Formula, Symmetry, System, Method, Remark, Lattice thermal conductivity at 300 K with defect scattering from the mass difference only [W m⁻¹ K⁻¹]
3C-SiC, F-43m, "Cu on C's site, charge +2, 1 unpaired electron, no free-carrier scattering, 1e20 defects/cm³", r2SCAN + T-matrix and Boltzmann transport, "this method missed its lab check on dopants that give free carriers; leaves out scattering by the defect's spin or reorientation; may not be converged in the phonon mesh; rough, as its electronic state depends on the k-points", 256